{"compound": "LiSr3RuO6", "space_group": "R-3c", "system": "at 300 K", "method": "r²SCAN", "lattice thermal conductivity [W/m·K]": 3.2, "lattice thermal conductivity without isotope scattering [W/m·K]": 3.2, "κ_lat (grain size 100 nm) [W/m·K]": 2.5, "phonon thermal diffusivity [mm²/s]": 1.3, "heat capacity at constant volume (Cv) [MJ/(m³ K)]": 2.53, "anharmonic phonon linewidth as a percentage of phonon frequency (weighted by heat capacity)": 4.5}
{"compound": "tetragonal GeSi2As4", "space_group": "I-42m, #121", "system": "at 600 K", "method": "r²SCAN", "phonon thermal conductivity along the a axis [W/m·K]": 7.4, "lattice thermal conductivity κl in the b direction [W/m·K]": 7.4, "phonon thermal conductivity parallel to c [W/m·K]": 6.6}
{"compound": "Cd5Te4Se", "space_group": "P3m1", "system": "at 300 K", "method": "r²SCAN+rVV10", "phonon thermal conductivity along the a axis [W/m·K]": 3.1, "lattice thermal conductivity κl in the b direction [W/m·K]": 3.1, "phonon thermal conductivity parallel to c [W/m·K]": 2.6}
{"compound": "rhombohedral Y3O3Se", "space_group": "R-3, #148", "system": "at 600 K", "method": "r²SCAN", "lattice thermal conductivity [W/m·K]": 4.8, "lattice thermal conductivity without isotope scattering [W/m·K]": 4.8, "κ_lat (grain size 100 nm) [W/m·K]": 3.4, "phonon thermal diffusivity [mm²/s]": 2.2, "heat capacity at constant volume (Cv) [MJ/(m³ K)]": 2.19, "anharmonic phonon linewidth as a percentage of phonon frequency (weighted by heat capacity)": 2.8}
{"compound": "monoclinic Ca2RhSbO6", "space_group": "P21/c, #14", "system": "at 300 K", "method": "r²SCAN", "lattice thermal conductivity [W/m·K]": 7.1, "lattice thermal conductivity without isotope scattering [W/m·K]": 7.1, "κ_lat (grain size 100 nm) [W/m·K]": 4.9, "phonon thermal diffusivity [mm²/s]": 2.6, "heat capacity at constant volume (Cv) [MJ/(m³ K)]": 2.74, "anharmonic phonon linewidth as a percentage of phonon frequency (weighted by heat capacity)": 1.8}
{"compound": "hexagonal Ba5Bi3", "space_group": "P63/mcm, #193", "system": "at 300 K", "method": "r²SCAN+rVV10", "phonon thermal conductivity along the a axis [W/m·K]": 0.60, "lattice thermal conductivity κl in the b direction [W/m·K]": 0.60, "phonon thermal conductivity parallel to c [W/m·K]": 0.43}
{"compound": "triclinic Li2CoW2O8", "space_group": "P-1, #2", "system": "at 600 K", "method": "r²SCAN+U", "phonon thermal conductivity along the a axis [W/m·K]": 2.9, "lattice thermal conductivity κl in the b direction [W/m·K]": 2.5, "phonon thermal conductivity parallel to c [W/m·K]": 2.4}
{"compound": "rhombohedral ZrSnO3", "space_group": "R-3, #148", "system": "at 600 K", "method": "r²SCAN+rVV10", "lattice thermal conductivity [W/m·K]": 5.1, "lattice thermal conductivity without isotope scattering [W/m·K]": 5.1, "κ_lat (grain size 100 nm) [W/m·K]": 3.1, "phonon thermal diffusivity [mm²/s]": 2.2, "heat capacity at constant volume (Cv) [MJ/(m³ K)]": 2.27, "anharmonic phonon linewidth as a percentage of phonon frequency (weighted by heat capacity)": 4.9}